BaCaHf2O6 (P4/mmm); DFT-LDA; calculated electronic band gap 3.5 eV